compound	case	functional	remark	result
Ti substituting for Al at the Σ5 (310)[001] symmetric tilt grain boundary in CsCl-type IrAl	one solute atom per 0.85 nm²	RPBE	not checked against measurements	effect of solute on work of separation, per solute atom, Rice-Wang (positive = cohesion-enhancing, negative = embrittling), without solute rearrangement to other surface sites 0.51 eV
clean (110) facet of Mo	inhibitor layer of acetone (bound by acetone → C3H5O* + ½ H2), simulation cell cross-section 1.54 nm²	RPBE//r2SCAN+rVV10	r2SCAN+rVV10 missed its lab check on layers' densities and losses	saturation density of molecules, until sites are exhausted or further molecules bind over 1.8 eV more weakly than the first 3.9 molecules per nm²